| crystal | space group | method | bulk elastic modulus [GPa] |
|---|---|---|---|
| Hf2Ti2VMn6Si | P-3m1 | r2SCAN meta-GGA | 69 |
| Be2Al6O11 | P-1 | r2SCAN meta-GGA | 228 |
| Dy2MgS4 | Pbam | r2SCAN meta-GGA | 79 |
| TaFe4Si | Cmc2_1 | r2SCAN meta-GGA | 205 |